Simulation summary

hybrid DFT (HSE06) predicts that a pair made of fluorine on the oxygen site and magnesium on the titanium site in antiferrodistortive strontium titanium oxide (charge 0, spin 1/2, on the O site with 4 Sr and 2 Ti at a mean 2.49 Å, about C1 symmetry) (remark: this charge is never the stable one; some of the distortion may be the host's own) has a net spin on all the F atoms of 0.00 electrons, a net spin on all the Mg atoms of 0.00 electrons, a net spin on all the O atoms of 1.06 electrons, a net spin on all the Sr atoms of -0.01 electrons and a net spin on all the Ti atoms of -0.05 electrons.
HSE06 on r²SCAN geometries predicts that an O atom (bonded to 2 Ga; to 2 Ga and 1 Zn without the defect; 1.68 Å from the defect) at interstitial H (charge -1; as a hydroxyl; nearest metals Zn at 2.4 Å, Zn at 2.4 Å, Ga at 2.6 Å, In at 2.7 Å and Ga at 3.0 Å) in amorphous In-Ga-Zn oxide (In:Ga:Zn = 1:3:6) (remark: such values missed their lab check; a learned potential made the glass; metals trap two of the electrons, and in HSE06 such forms are almost never as stable as charge +1; includes a lasting rearrangement of the glass) has a quadrupole coupling C_Q of ¹⁷O of -5.06 MHz.
optB88-vdW on rev-vdW-DF2 geometries predicts that an ordered monolayer of the thiol C6H5F9S (R-SH → RS* + H*, R = 1H,1H,2H,2H-perfluorohexyl, H* on a surface anion) on clean (10-10) facet of GaN (2.43 molecules per nm², 2 per cell) (remark: this kind of calculation missed its lab check; such changes were mostly too negative) has a change in work function on coating (the step in the vacuum level, with no band bending) of -0.04 eV.
HSE06 ΔSCF on r²SCAN geometries predicts that an O atom (neighbours Ga at 1.87 Å (which has 4 O), Ga at 1.87 Å (4 O), Zn at 2.04 Å (4 O), Zn at 2.41 Å (4 O); 3.22 Å from the defect) at an O vacancy holding one H (charge -1; as H on metal; the missing O was bonded to 1 Ga and 2 Zn; nearest metals Zn at 1.5 Å, Zn at 2.1 Å, Ga at 2.7 Å, Ga at 2.9 Å and Ga at 3.4 Å) in amorphous gallium-zinc oxide (1:1 Ga:Zn) (remark: not checked against measurements; a learned potential made the glass; metals trap two of the electrons; without the cell's charged background, about 0.2 eV higher per unit of positive charge) has a core-level O 1s binding-energy shift (relative to its element's mean in the defect-free film) of 0.30 eV.
optB88-vdW//rev-vdW-DF2 predicts that atomic N adlayer on Si/Ti-terminated Ti5Si3(0001) (1.44 nm² cell) (remark: not checked against measurements; the program warned about an electronic state) has a mean formation energy per adsorbate (0.7 per nm², against N2(g)) of -4.34 eV.
DFT (r2SCAN) predicts that an H atom (neighbours Zn at 1.66 Å (which has 3 O), Zn at 1.81 Å (3 O); nearest O at 2.61 and 2.87 Å) at an O vacancy holding one H (charge +1; as H on metal; the missing O was bonded to 1 In and 2 Zn; nearest metals Zn at 1.9 Å, Zn at 1.9 Å, In at 2.8 Å, Ga at 3.2 Å and Ga at 3.4 Å) in amorphous In-Ga-Zn oxide (In:Ga:Zn = 1:1:2) (remark: such values missed their lab check, which had only other elements; a learned potential made the glass; the sign means little, as η is near 1) has a quadrupole coupling C_Q of ²H of 0.038 MHz and a field-gradient asymmetry η of 0.90.
DFT (r2SCAN) predicts that a Ga atom (bonded to 5 O; 3.99 Å from the defect) at interstitial H (charge +1; as a hydroxyl; nearest metals Ga at 2.4 Å, Ga at 2.4 Å, Ga at 3.0 Å, Ga at 3.1 Å and In at 3.4 Å) in amorphous In-Ga oxide (In:Ga = 1:2) (remark: not checked against measurements; a learned potential made the glass; without the cell's charged background, about 0.2 eV higher per unit of positive charge; with the core hole its sign may differ) has an initial-state Ga 1s binding-energy shift (relative to its element's mean in the defect-free film) of -0.27 eV and an initial-state Ga 1s binding-energy shift (relative to the same atom without the defect) of 0.00 eV.
harmonic transition-state theory on optB88-vdW//rev-vdW-DF2 predicts that *CH3CH(CH3)OH → *CH3C(CH3)OH + *H on Mo(110) predosed with iodine to 5.3 atoms nm⁻² (1.12 nm² cell) (remark: the same calculation in rev-vdW-DF2 missed its lab check on clean surfaces' barriers; the layer rearranges into a higher form than its reference, and a lower one may exist; may be too fast, as any rise to the separated fragments isn't counted) has a log10 of the forward rate constant in s⁻¹ (200 °C) of -5.1, a log10 of the forward rate constant in s⁻¹ (300 °C) of -2.1, a log10 of the forward rate constant in s⁻¹ (400 °C) of 0.1 and a log10 of the reaction probability per collision from the gas (300 °C, if the layer doesn't block it) of -12.5.
ωB97M-V//ωB97X-D3(BJ) predicts that the gas-phase dissociation MoO2(NMe2)⁺ → MoO2 + NMe2⁺ (rearranged) (remark: not checked against measurements) has a dissociation energy at 0 K of 1.49 eV.
PW6B95-D3(BJ) on a saddle from the learned potential OrbMol-v2 predicts that the gas-phase oxidative addition Mo(CH2CHCHCH2)2 + HCl → MoH(CH2CHCHCH2)2Cl (remark: not checked against measurements; DFT didn't confirm this saddle) has a transition-state electronic energy relative to the separated reactants (triplet path) of 0.3 kJ/mol.
r²SCAN-D4/SMD//B3LYP-D4 with 12 explicit outer waters predicts that the formation of [MoO(C3H2O4)(H2O)3] from [Mo(OH)4(H2O)2] and C3H4O4 in aqueous solution with release of 2 H2O (ligand, in any protonation state: malonate) (remark: not checked against measurements, and ωB97M-V/SMD's mean absolute error on binding constants is 2.5 log units) has a log10 of the equilibrium constant at 25 °C of -0.4.
RPBE//r²SCAN+rVV10 predicts that the reaction AsH3(g) → AsH2* + H* (dissociative adsorption; AsH2 goes to the Ga atom and H to the As atom) at two bonded surface atoms (bare Ga and bare As) on clean GaAs(110) with its in-plane lattice constants changed by +1.5% (1.39 nm² cell) (remark: not checked against measurements) has an adsorption energy before reaction (negative if bound) of -0.05 eV and a reaction energy (from the separated reactants to the product) of -0.15 eV.
HSE06-D3(BJ)//r²SCAN+rVV10 with a ωB97M-V cluster correction gives the reaction O-H* + ZrBr4 → O-ZrBr3* + HBr (first ligand exchange) on (101) face of α-cristobalite (SiO2) bearing 4.9 single silanols (≡Si–OH) per square nanometre (1.63 nm² cell) (remark: not checked against measurements) an adsorption energy before reaction (negative if bound) of -1.34 eV, a reaction energy (from the separated reactants to the separated products) of -0.73 eV, a reaction energy (from the separated reactants to the adsorbed products, before desorption) of -0.90 eV and a desorption energy of the gaseous product of 0.17 eV.
binary-encounter-Bethe (BEB) theory on G0W0 levels//ωB97X-D3(BJ) gives gaseous WCl(NH2) (name: amidochlorotungsten) (remark: not checked against measurements; a ground state's spin is unsure) a total electron-impact ionization cross section at 8 eV of 0.0261 Å², a total electron-impact ionization cross section at 10 eV of 0.602 Å², a total electron-impact ionization cross section at 12 eV of 1.55 Å², a total electron-impact ionization cross section at 15 eV of 3.64 Å², a total electron-impact ionization cross section at 20 eV of 6.64 Å² and a total electron-impact ionization cross section at 30 eV of 10.2 Å².
rev-vdW-DF2 gives the reaction ZrI4(g) + 8 SiH3Cl(g) → ZrSi2(s) + 4 SiCl2(g) + 2 SiI2(g) + 12 H2(g) (remark: this method missed its lab check, putting depositions too far uphill) an electronic reaction energy of 7.71 eV, a reaction free energy with each gas at 1 bar (200 °C) of 1.85 eV, a reaction free energy with each gas at 1 bar (300 °C) of 0.77 eV and a reaction free energy with each gas at 1 bar (400 °C) of -0.33 eV.
ωB97M-V/SMD//B3LYP-D4 predicts that the first intermediate in the aqueous cleavage of the Ti-O bond of Ti(OH)3-OTi(OH)3 (a cluster model of TiO2) by two HF (3 further explicit waters, etchant at 1 mol/L, its parts already together, a path on which the metal first binds the new group; at this point: with the bond whole and a new group other than water on the metal) has a Ti-O Wiberg bond order (bond to the leaving group) of 0.65 and a Ti-F Wiberg bond order (new bond) of 0.64.